Calculated properties

compound & space group & case & functional & remark & substitution energy [eV] \\
\hline
BiLa$_3$O & R$\bar{3}$m & N-for-O substitution, 1/9 substitution & DFT (r2SCAN) & - & 2.54 \\
CaIn2Ge2 & P-3m1 & La substituting for Ca, 1 in 6 & r²SCAN+SOC & - & -0.46 \\
TiMoAlN & P63mc & Sb substituting for Mo, 1 in 8 & DFT (r2SCAN) & - & 3.88 \\
BiZrY & I4/mmm & Sb-for-Bi substitution, 1/10 substitution & PET-OMat-S (machine-learned potential) & - & -0.79 \\
Sn$_3$Ca$_9$O$_2$ & P$\bar{3}$m1 & Cd-for-Ca substitution (14-fold site), 1/18 substitution & DFT (r2SCAN) & - & 1.99 \\
beta-Sr$_2$SiO$_4$ & P2$_1$/c & Na-for-Sr substitution (8-fold site), 1/8 substitution & DFT (PBEsol) & - & 4.76 \\
SrFe2In3 & Cmcm & Cu substituting for Fe, 1 in 8 & hybrid DFT (HSE06) & not the ground state & -0.43 \\
2H-InAs & - & Se-for-In substitution, 1/18 substitution & DFT (r2SCAN) & doubtful & 2.87 \\
Nb3Ir & Pm-3n & Sb substituting for Ir, 1 in 8 & PET-OMAD-S (machine-learned potential) & - & 0.78 \\
HgGeSb$_2$ & I$\bar{4}$2d & Si-for-Ge substitution, 1/10 substitution & DFT (PBEsol) & - & 0.14 \\
Al$_2$Nb$_2$Ti & P4/mbm & Mn-for-Ti substitution, 1/6 substitution & hybrid DFT (HSE06) & - & 0.82 \\
monteponite (CdO) & - & Pb-for-Cd substitution, 1/16 substitution & DFT (PBEsol) & - & 0.29 \\
Y6P3TeSe2 & P-1 & S substituting for Se, 1 in 6 & DFT-LDA & doubtful: it includes the strain energy of another functional's geometry & -0.46 \\
Pd$_5$PtAs & P4/mmm & Si-for-As substitution, 1/4 substitution & DFT (r2SCAN) & - & -0.93 \\
AlInLi$_2$Se$_4$ & I$\bar{4}$2m & Ge-for-In substitution, 1/4 substitution & DFT (PBEsol) & - & 1.31 \\
Sn$_2$BaGe$_2$ & I4/mmm & Ca-for-Ba substitution, 1/5 substitution & DFT (PBEsol) & doubtful & 0.99 \\